Computed values

| formula | symmetry | system | theory | valence band maximum below the vacuum level [eV] |
|---|---|---|---|---|
| CdAs2(001) surface | P21/c | 4.1 Å film | r²SCAN | 5.29 |
| NbSe2IBr | P-1 | sheet, 2 layers | LDA | 5.35 |
| MgCdZnSe3(10-10) surface | P63mc | 7.2 Å film | HSE | 6.31 |
| SrPbSe2(11-20) surface | R-3m | 8.7 Å film | HSE | 4.77 |